DFT results

formula & symmetry & theory & VRH shear modulus G [GPa] & Hill Young's modulus E$_H$ [GPa] & elastic stiffness c11 [GPa] & elastic stiffness c12 [GPa] & elastic stiffness c44 [GPa] & maximum zone-centre phonon frequency ω$_{max}$ of the modelled cell [1/cm] \\
\hline
cubic CaCu$_3$Si$_4$O$_{12}$ & Im$\bar{3}$, cubic & DFT (PBEsol) & 173.0 & 425.6 & 479.8 & 154.1 & 180.2 & 762.1 \\